Calculated properties

DFT-LDA gives a neutral oxygen self-interstitial in LaBiO3 (P2_1/c, monoclinic) (pure-element reservoirs, 40-atom supercell) (remark: doubtful: it includes the strain energy of another functional's geometry) a defect formation enthalpy ΔHf of -0.03 eV.

GGA-PBEsol predicts that a neutral missing selenium atom in Cd3Zn3S4Se2 (P-4m2, tetragonal) (pure-element reservoirs, 24-atom supercell) has a defect formation enthalpy ΔHf of 2.70 eV.